Simulation summary

MgBeSnPbAs4 [I-4] | PET-MAD-S 1.6 (machine-learned potential) | incompressibility 55 GPa